* an isolated pair of neutral Kr and Sn atoms, lowest electronic state found, the interaction energy over the bare nuclei's repulsion: scalar-relativistic r2SCAN (remark: not checked against measurements) φ(r = 0.7 Å) 0.0246, φ(r = 0.8 Å) 0.0171, φ(r = 0.9 Å) 0.0119, φ(r = 1 Å) 0.00844, φ(r = 1.1 Å) 0.00614, φ(r = 1.2 Å) 0.00454
* isolated neutral Zr–Ta diatomic system, lowest electronic state found, the interaction energy over the bare nuclei's repulsion: scalar-relativistic r2SCAN (remark: not checked against measurements) φ(r = 0.8 Å) 0.0112, φ(r = 0.9 Å) 0.00762, φ(r = 1 Å) 0.00515
* isolated neutral Fe–Tl diatomic system, lowest electronic state found, the interaction energy over the bare nuclei's repulsion: scalar-relativistic r2SCAN (remark: not checked against measurements; lacks spin-orbit coupling, which matters here) φ(r = 1.6 Å) 0.000730, φ(r = 1.8 Å) 0.000301, φ(r = 2 Å) 6.85e-05, φ(r = 2.2 Å) -5.58e-05, φ(r = 2.4 Å) -0.000117
* isolated neutral F–Cd diatomic system, lowest electronic state found, the interaction energy over the bare nuclei's repulsion: scalar-relativistic r2SCAN (remark: not checked against measurements) φ(r = 0.5 Å) 0.0696, φ(r = 0.6 Å) 0.0463, φ(r = 0.7 Å) 0.0315, φ(r = 0.8 Å) 0.0218, φ(r = 0.9 Å) 0.0153, φ(r = 1 Å) 0.0107
* isolated neutral N–Au diatomic system, lowest electronic state found, the interaction energy over the bare nuclei's repulsion: scalar-relativistic r2SCAN (remark: not checked against measurements) φ(r = 0.5 Å) 0.0538, φ(r = 0.6 Å) 0.0355, φ(r = 0.7 Å) 0.0232, φ(r = 0.8 Å) 0.0153, φ(r = 0.9 Å) 0.0101, φ(r = 1 Å) 0.00659
* an isolated pair of neutral B and Se atoms, lowest electronic state found, the interaction energy over the bare nuclei's repulsion: scalar-relativistic r2SCAN (remark: not checked against measurements) φ(r = 0.1 Å) 0.481, φ(r = 0.125 Å) 0.416, φ(r = 0.15 Å) 0.360, φ(r = 0.2 Å) 0.274, φ(r = 0.25 Å) 0.215, φ(r = 0.3 Å) 0.175
* isolated neutral C–Y diatomic system, lowest electronic state found, the interaction energy over the bare nuclei's repulsion: scalar-relativistic r2SCAN (remark: not checked against measurements) φ(r = 1.5 Å) -0.000378, φ(r = 1.6 Å) -0.00110
* isolated neutral Ar–Re diatomic system, lowest electronic state found, the interaction energy over the bare nuclei's repulsion: scalar-relativistic r2SCAN (remark: not checked against measurements) φ(r = 0.3 Å) 0.121, φ(r = 0.35 Å) 0.0941, φ(r = 0.4 Å) 0.0742, φ(r = 0.45 Å) 0.0587, φ(r = 0.5 Å) 0.0469, φ(r = 0.6 Å) 0.0311
* an isolated pair of neutral Sc and Co atoms, lowest electronic state found, the interaction energy over the bare nuclei's repulsion: scalar-relativistic r2SCAN (remark: not checked against measurements; r2SCAN's free Co atom has a configuration that isn't the lowest in CCSD(T)) φ(r = 1.4 Å) 0.000223, φ(r = 1.5 Å) -0.000224, φ(r = 1.6 Å) -0.000474
* an isolated pair of neutral Zn and Mo atoms, lowest electronic state found, the interaction energy over the bare nuclei's repulsion: scalar-relativistic r2SCAN (remark: not checked against measurements) φ(r = 1.3 Å) 0.00264, φ(r = 1.4 Å) 0.00190, φ(r = 1.5 Å) 0.00138, φ(r = 1.6 Å) 0.000989, φ(r = 1.8 Å) 0.000507, φ(r = 2 Å) 0.000216
* an isolated pair of neutral Li and Ti atoms, lowest electronic state found, the interaction energy over the bare nuclei's repulsion: scalar-relativistic r2SCAN (remark: not checked against measurements; r2SCAN's free Ti atom has a configuration that isn't the lowest in CCSD(T)) φ(r = 1.8 Å) 0.00153, φ(r = 2 Å) 0.000136, φ(r = 2.2 Å) -0.000888
* an isolated pair of neutral O atoms, lowest electronic state found, the interaction energy over the bare nuclei's repulsion: scalar-relativistic r2SCAN (remark: not checked against measurements) φ(r = 0.8 Å) 0.0120, φ(r = 0.9 Å) 0.00247, φ(r = 1 Å) -0.00310, φ(r = 1.1 Å) -0.00606
* isolated neutral Zn–Pb diatomic system, lowest electronic state found, the interaction energy over the bare nuclei's repulsion: scalar-relativistic r2SCAN (remark: not checked against measurements) φ(r = 0.35 Å) 0.0847, φ(r = 0.4 Å) 0.0665, φ(r = 0.45 Å) 0.0530, φ(r = 0.5 Å) 0.0422, φ(r = 0.6 Å) 0.0267, φ(r = 0.7 Å) 0.0175
* isolated neutral Ne–Mn diatomic system, lowest electronic state found, the interaction energy over the bare nuclei's repulsion: scalar-relativistic r2SCAN (remark: not checked against measurements) φ(r = 0.9 Å) 0.0179, φ(r = 1 Å) 0.0128, φ(r = 1.1 Å) 0.00901, φ(r = 1.2 Å) 0.00630, φ(r = 1.3 Å) 0.00448, φ(r = 1.4 Å) 0.00307
* isolated neutral Cr–In diatomic system, lowest electronic state found, the interaction energy over the bare nuclei's repulsion: scalar-relativistic r2SCAN (remark: not checked against measurements) φ(r = 0.25 Å) 0.175, φ(r = 0.3 Å) 0.135, φ(r = 0.35 Å) 0.106, φ(r = 0.4 Å) 0.0848, φ(r = 0.45 Å) 0.0689, φ(r = 0.5 Å) 0.0567
* isolated neutral Mo–W diatomic system, lowest electronic state found, the interaction energy over the bare nuclei's repulsion: scalar-relativistic r2SCAN (remark: not checked against measurements) φ(r = 0.35 Å) 0.0813, φ(r = 0.4 Å) 0.0637, φ(r = 0.45 Å) 0.0501, φ(r = 0.5 Å) 0.0391, φ(r = 0.6 Å) 0.0248, φ(r = 0.7 Å) 0.0165
* isolated Se⁰–Se⁰ atom pair, lowest electronic state found, the interaction energy over the bare nuclei's repulsion: scalar-relativistic r2SCAN (remark: not checked against measurements) φ(r = 0.25 Å) 0.175, φ(r = 0.3 Å) 0.136, φ(r = 0.35 Å) 0.106, φ(r = 0.4 Å) 0.0845, φ(r = 0.45 Å) 0.0678, φ(r = 0.5 Å) 0.0550
* isolated neutral K–Ta diatomic system, lowest electronic state found, the interaction energy over the bare nuclei's repulsion: scalar-relativistic r2SCAN (remark: not checked against measurements; lacks spin-orbit coupling, which matters here) φ(r = 1 Å) 0.00718, φ(r = 1.1 Å) 0.00517, φ(r = 1.2 Å) 0.00374, φ(r = 1.3 Å) 0.00271, φ(r = 1.4 Å) 0.00196, φ(r = 1.5 Å) 0.00141
* an isolated pair of neutral Lu and Bi atoms, lowest electronic state found, the interaction energy over the bare nuclei's repulsion: scalar-relativistic r2SCAN (remark: not checked against measurements; lacks spin-orbit coupling, which matters here) φ(r = 2 Å) 9.79e-05, φ(r = 2.2 Å) 6.53e-06, φ(r = 2.4 Å) -4.04e-05, φ(r = 2.6 Å) -5.87e-05
* isolated neutral Li–F diatomic system, lowest electronic state found, the interaction energy over the bare nuclei's repulsion: scalar-relativistic r2SCAN (remark: not checked against measurements) φ(r = 0.05 Å) 0.733, φ(r = 0.07 Å) 0.660, φ(r = 0.1 Å) 0.572, φ(r = 0.125 Å) 0.509, φ(r = 0.15 Å) 0.452, φ(r = 0.2 Å) 0.355
* an isolated pair of neutral Se and Xe atoms, lowest electronic state found, the interaction energy over the bare nuclei's repulsion: scalar-relativistic r2SCAN (remark: not checked against measurements) φ(r = 3.5 Å) -1.68e-06
* isolated neutral Al–Ar diatomic system, lowest electronic state found, the interaction energy over the bare nuclei's repulsion: scalar-relativistic r2SCAN (remark: not checked against measurements) φ(r = 0.4 Å) 0.135, φ(r = 0.45 Å) 0.110, φ(r = 0.5 Å) 0.0907, φ(r = 0.6 Å) 0.0634, φ(r = 0.7 Å) 0.0467, φ(r = 0.8 Å) 0.0360
* isolated neutral C–S diatomic system, lowest electronic state found, the interaction energy over the bare nuclei's repulsion: scalar-relativistic r2SCAN (remark: not checked against measurements; the basis may hold a barely bound electron too tightly) φ(r = 0.15 Å) 0.414
* an isolated pair of neutral Ne and Tc atoms, lowest electronic state found, the interaction energy over the bare nuclei's repulsion: scalar-relativistic r2SCAN (remark: not checked against measurements) φ(r = 0.5 Å) 0.0700, φ(r = 0.6 Å) 0.0459, φ(r = 0.7 Å) 0.0304
* isolated neutral Ga–Mo diatomic system, lowest electronic state found, the interaction energy over the bare nuclei's repulsion: scalar-relativistic r2SCAN (remark: not checked against measurements) φ(r = 1.3 Å) 0.00270, φ(r = 1.4 Å) 0.00187, φ(r = 1.5 Å) 0.00127, φ(r = 1.6 Å) 0.000852, φ(r = 1.8 Å) 0.000349, φ(r = 2 Å) 7.36e-05
* isolated neutral H–Ar diatomic system, lowest electronic state found, the interaction energy over the bare nuclei's repulsion: scalar-relativistic r2SCAN (remark: not checked against measurements) φ(r = 0.6 Å) 0.0927, φ(r = 0.7 Å) 0.0644, φ(r = 0.8 Å) 0.0459, φ(r = 0.9 Å) 0.0339, φ(r = 1 Å) 0.0259, φ(r = 1.1 Å) 0.0204
* isolated neutral Al–Re diatomic system, lowest electronic state found, the interaction energy over the bare nuclei's repulsion: scalar-relativistic r2SCAN (remark: not checked against measurements; lacks spin-orbit coupling, which matters here) φ(r = 1.5 Å) 0.00129, φ(r = 1.6 Å) 0.000807, φ(r = 1.8 Å) 0.000183, φ(r = 2 Å) -0.000142, φ(r = 2.2 Å) -0.000279
* isolated neutral Be–Tl diatomic system, lowest electronic state found, the interaction energy over the bare nuclei's repulsion: scalar-relativistic r2SCAN (remark: not checked against measurements; lacks spin-orbit coupling, which matters here) φ(r = 2.2 Å) -0.000222, φ(r = 2.4 Å) -0.000374
* isolated neutral Cr–La diatomic system, lowest electronic state found, the interaction energy over the bare nuclei's repulsion: scalar-relativistic r2SCAN (remark: not checked against measurements) φ(r = 0.7 Å) 0.0225, φ(r = 0.8 Å) 0.0158, φ(r = 0.9 Å) 0.0108
* isolated neutral P–Rb diatomic system, lowest electronic state found, the interaction energy over the bare nuclei's repulsion: scalar-relativistic r2SCAN (remark: not checked against measurements) φ(r = 0.2 Å) 0.259, φ(r = 0.25 Å) 0.200, φ(r = 0.3 Å) 0.156, φ(r = 0.35 Å) 0.125, φ(r = 0.4 Å) 0.103, φ(r = 0.45 Å) 0.0856
* isolated neutral C–Te diatomic system, lowest electronic state found, the interaction energy over the bare nuclei's repulsion: scalar-relativistic r2SCAN (remark: not checked against measurements) φ(r = 0.15 Å) 0.342, φ(r = 0.2 Å) 0.266, φ(r = 0.25 Å) 0.207, φ(r = 0.3 Å) 0.163, φ(r = 0.35 Å) 0.132, φ(r = 0.4 Å) 0.109
* an isolated pair of neutral W and Tl atoms, lowest electronic state found, the interaction energy over the bare nuclei's repulsion: scalar-relativistic r2SCAN (remark: not checked against measurements) φ(r = 1 Å) 0.00393, φ(r = 1.1 Å) 0.00276